Computed values

P42/nmc-phase Hf0.5Zr0.5O2 (tetragonal), εxx = εyy = -2% referred to the polar phase's (001) plane, this phase's own lowest-energy orientation, one SQS realization, Hf16Zr16O64 by r2SCAN+rVV10 (remark: not checked against measurements) → theoretical band-gap energy 4.72 eV
HBr adsorbed on hydroxylated anatase TiO2(001), with 4.7 terminal OH per nm², coverage 0.78 per nm², reacted: split into Br (unbound) and H (on O), 1 Br-H bond opened by HSE06-D3//r2SCAN+rVV10 (remark: not checked against measurements; the real surface's reconstruction is left out; other products may be lower) → reaction energy for chemisorption from the gas, with reaction at the surface (negative = exothermic) -0.65 eV
hydrogenated a-SiCN containing 39 atom % H (Si36N22C28H54 supercell), reaction Si-N + H2O → Si-OH + H-N of one molecule with one Si-N bond, one 1.79 Å bond screened for low product energy, nearest neighbours 4 N for the attacked Si and 3 Si for the leaving N, whose remaining bonds lie 112° and 127° from this one by rev-vdW-DF2 on r2SCAN+rVV10 geometries (remark: barely checked against measurements; the glass is a bond-switching model; probably about 0.2 eV too low, to judge by coupled cluster on molecules) → relative TS energy ΔETS (w.r.t. the gas-phase reactant and guest-free glass) 2.22 eV, barrier to reaction from the molecule's energetically most favourable state beside the bond 1.02 eV
Lu-doped rocksalt AlN with 41.7% of the cation sites substituted, 0 GPa, Al28Lu20N48 quasirandom supercell, single configuration by HSE06 on r2SCAN+rVV10 geometries (remark: this method missed its lab check) → theoretical band-gap energy (counting any defect levels) 2.38 eV
the gas-phase abstraction WCl5 + SiCl3 → WCl4 + SiCl4 by collision theory for hard spheres 5 Å across (remark: not checked against measurements; no saddle was found, and the real rate may be far lower) → log10 of the upper-bound bimolecular rate constant in cm³/(molecule·s) at 100 °C (high-pressure limit) -9.7, log10 of the upper-bound bimolecular rate constant in cm³/(molecule·s) at 200 °C (high-pressure limit) -9.6, log10 of the upper-bound bimolecular rate constant in cm³/(molecule·s) at 300 °C (high-pressure limit) -9.6, log10 of the upper-bound bimolecular rate constant in cm³/(molecule·s) at 400 °C (high-pressure limit) -9.5
splitting of the silicon model compound Si(SiH3)2(OH)-SiH3 at the Si-Si bond by H3PO4 in water, 3 additional explicit water molecules, 1 M etchant, direct pathway without adduct formation by PBE0-D3(BJ)/SMD//B3LYP-D4 (remark: this method missed its lab check; the change with temperature is unreliable) → common logarithm of the transition-state theory (TST) rate per bond per second in 1 molar etchant at 80 °C -6.8, common logarithm of the transition-state theory (TST) rate per bond per second in 1 molar etchant at 160 °C -5.2
OH-terminated amorphous HfO2 (6.7 OH nm⁻²), reaction HfCl4 → HfCl3* + Cl* at a full inhibitor layer of (dimethylamino)trimethylsilane (bound by SiMe3(NMe2) + H* → SiC3H9* + C2H7N; 2.5 per nm²), 1.19 nm² of surface per supercell by rev-vdW-DF2//r2SCAN+rVV10 (remark: not checked against measurements; a higher saddle may lie on the way; from a constrained structure, not a true saddle; one patch of a glass that a learned potential made) → transition-state level, with the zero of energy at the separated reactants -0.52 eV, ΔE‡ (from the adsorbed state) 0.27 eV, transition-state destabilization by the inhibitor (positive if raised), inhibited minus uninhibited surface at their respective best sites 1.24 eV
unimolecular decomposition NiHF⁻ → H + NiF⁻ in vacuum by ωB97M-V//ωB97X-D3(BJ) (remark: not checked against measurements; a ground state's spin is unsure; an electronic state is unsure) → D(0 K) 3.36 eV
AlH3 adsorbed on Al/Ir-terminated IrAl(110) by rev-vdW-DF2 (remark: this method missed its lab check; a bond is so stretched that an adsorbate may be little more than its pieces) → energy of adsorption (negative = exothermic) -3.73 eV, formation energy with respect to solid Al and gas-phase H2 -2.34 eV
α-Ti [P63/mmc], substitutional rhenium impurity by PBEsol (remark: this method missed its lab check) → hydrostatic strain-induced shift in formation energy at ΔV/V = -1.5% -42 meV, hydrostatic strain-induced shift in formation energy at ΔV/V = +1.5% 42 meV, formation energy relative to the unstrained crystal at -2% biaxial strain in the (001) plane -53 meV, formation energy relative to the unstrained crystal at +2% biaxial strain in the (001) plane 2 meV, ΔE_form (-1% strain, uniaxial stress ∥ [100], most stable orientation) -67 meV, ΔE_form (+1% strain, uniaxial stress ∥ [100], most stable orientation) -108 meV
P solute at the Σ5(001) twist GB in bcc Mo, occupying Mo lattice sites, 2.01 solutes per nm² by r2SCAN (remark: the solute changed the boundary's structure) → minimum P-Mo internuclear distance 2.47 Å, P solute Bader net charge -1.15 e, normal expansion relative to the clean grain boundary -0.04 Å
SiC [P63mc], Ni on Si's site at the Si core of the basal 30° Shockley partial, 4H polytype, Burgers vector 1/3⟨1-100⟩, line along ⟨11-20⟩, glide plane (0001), core structure: glide set, with its core atoms paired along the line, one defect per 12.3 Å of line by HSE06 on r2SCAN geometries (remark: the same calculation in r2SCAN missed its lab check in Si) → Eb to the dislocation (Eb > 0 attractive), EF − E_VBM = 0.72 eV 2.33 eV, Eb to the dislocation (Eb > 0 attractive), EF − E_VBM = 2.96 eV 0.85 eV
Co at the Σ5 [001] symmetric tilt grain boundary with (210) boundary plane in fcc Ir, occupying Ir lattice sites, 6.05 solutes per nm² by r2SCAN + Landauer transport (remark: this method missed its lab check on pure metals' clean boundaries; the functionals differ widely on the added resistance; what a magnetic solute adds depends strongly on the functional; may not be converged) → spin-up resistance-area product 1.61 fΩ m², spin-down specific resistance 1.55 fΩ m²
clean (10-10) face of AlN, reaction In (adatom) + Al (top layer) → In (top layer) + Al (adatom) (incorporation of an adatom), slab model with a 1.23 nm² lateral cell by r2SCAN+rVV10 (remark: includes a rearrangement of the surface) → mean length of the bonds between indium in the uppermost layer and neighbouring host atoms 2.51 Å
amorphous InGaZnO4 generated with a cooling rate of 270 K/ps, In atom (with a share of the trapped electrons; neighbours O at 2.26, 2.41, 2.52 and 2.54 Å; nearest metal In at 3.18 Å; 2.66 Å from the defect) at interstitial H (charge -1; as a hydroxyl; nearest metals Zn at 2.6 Å, In at 2.7 Å, In at 2.7 Å, In at 2.7 Å and In at 2.9 Å) by LAK ΔSCF on r2SCAN geometries (remark: not checked against measurements; a learned potential made the glass; it may ionize in a larger cell; metals trap two of the electrons, and in HSE06 such forms are almost never as stable as charge +1; without the cell's charged background, about 0.2 eV higher per unit of positive charge) → In 3d core-level shift (CLS) from the mean In binding energy in the pristine film -0.80 eV
otherwise H-terminated Si(001)-(2×1), reaction AsH3(g) → AsH2* + H* (dissociative adsorption; AsH2 goes to the Si atom and H to the Ge atom) at the two atoms of one dimer (bare Si and bare Ge), slab model with a 2.36 nm² lateral cell by r2SCAN+rVV10 → zero-point correction to Ea from the adsorbed state -0.09 eV, ZPE correction to the apparent activation barrier, measured from the separated reactants -0.01 eV, ZPE correction to the adsorption energy of the unreacted adsorbed state 0.08 eV, change in zero-point energy from the separated reactants to the product 0.06 eV
HCO adsorbed on Si-terminated NiSi2(111) by rev-vdW-DF2 → minimum bond length from adsorbed-species carbon to surface silicon 1.92 Å, minimum bond length from adsorbed-species carbon to surface nickel 2.05 Å, minimum bond length from adsorbed-species oxygen to surface silicon 1.73 Å, intra-adsorbate C–H bond length 1.10 Å, intra-adsorbate C–O bond length 1.41 Å
MgO, fluorine-for-oxygen substitution, BTE-RTA, T = 300 K, q = +1, n_def = 1e20 cm⁻³, carrier-phonon scattering not included by r2SCAN + T-matrix and Boltzmann transport (remark: this method missed its lab check on dopants that give free carriers; the defect's scattering is probably a little low) → vibrational frequency below which modes carry 50% of the phonon heat flux 6.2 THz, MFP below which phonons contribute 50% of the lattice thermal conductivity 38 nm
otherwise H-terminated Si(001)-(2×1), reaction SiHCl3(g) → SiHCl2* + Cl* (dissociative adsorption; SiHCl2 goes to the Sn atom and Cl to the Si atom) at the two atoms of one dimer (bare Si and bare Sn), slab model with a 2.36 nm² lateral cell by r2SCAN+rVV10 (remark: this method missed its lab check on barriers) → transition-state energy relative to the adsorbed state 0.43 eV, ΔE‡ measured from the infinitely separated reactants 0.03 eV, reverse barrier 1.89 eV, energetic span of the reaction path (largest rise from any state to a later one) 0.43 eV
amorphous In-Zn oxide (In:Zn = 1:1), H atom (neighbours Zn at 1.65 Å (which has 3 O), In at 1.94 Å (5 O); nearest O at 2.43 and 2.53 Å) at interstitial H (charge -1; as H on metal; nearest metals Zn at 1.6 Å, In at 1.9 Å, Zn at 2.4 Å, Zn at 2.7 Å and In at 2.8 Å) by LAK on r2SCAN geometries (remark: such values missed their lab check, which had only other elements; a learned potential made the glass; usually not the lowest form at this charge) → ²H C_Q 0.049 MHz, asymmetry parameter η of the electric field gradient tensor 0.54
low quartz (SiO2), germanium-for-silicon substitution paired with a carbon-for-silicon substitution, charge +1, spin 1/2, about C1 symmetry, nucleus: C with 3 O at 1.27 to 1.28 Å, part of the defect, 2.48 Å from the atom with the most spin by HSE06 → ¹³C hyperfine A-tensor eigenvalue closest to zero -0.85 MHz, middle principal component of the carbon-13 HFC tensor (ordered by magnitude) -1.07 MHz, principal ¹³C hyperfine coupling constant of largest magnitude 2.14 MHz, core contribution to A_iso(¹³C) 0.01 MHz
alpha-Al2O3 [R-3c], hydrogen at an interstitial site, q = +1, defect density 1×10²⁰ cm⁻³, without phonon-carrier scattering, orientational average by r2SCAN + T-matrix and Boltzmann transport (remark: this method missed its lab check on dopants that give free carriers; the defect's scattering is probably a little low) → lattice thermal conductivity suppression (1 − κL/κL,0) at room temperature 8.0 %, additional thermal resistivity at room temperature 2.2 m K/kW
RuO4(ads) on CO-precovered Ru(0001) with a CO areal density of 5.9 × 10^14 cm⁻², slab area 1.02 × 10⁻¹⁴ cm² per cell by RPBE//rev-vdW-DF2 (remark: the same calculation in rev-vdW-DF2 missed its lab check on clean surfaces; a pose with a barely broken bond is lower; an adsorbed state may be short-lived; it may split as it lands) → energy of adsorption (negative = exothermic) -1.17 eV
gaseous SiHI2, name: diiodosilyl radical by ωB97X-D3(BJ) → d(Si–H) 1.485 Å, r(Si-I) (center to ligand) 2.410 Å, H–Si–I angle 108 °, I-Si-I bond angle 112 °